undercoordinated As with one dangling bond, two bonds to Ga and one to Al near the interface of Al2O3-capped, As-terminated GaAs(001), 1.0 Å into the GaAs from interface 2, the lower As-terminated (001) face of GaAs against Al2O3, total charge 0, reaction: among the atoms of As• + HF, a step that breaks As-H and Al-F and forms As-H and Al-F by RPBE (remark: one path at one site in one model; an end point may not be fully relaxed; not checked against measurements) → energy of the initial state relative to the neutral passivated site alone and a free H atom -2.64 eV, energy of the final state relative to the neutral passivated site alone and a free H atom -1.61 eV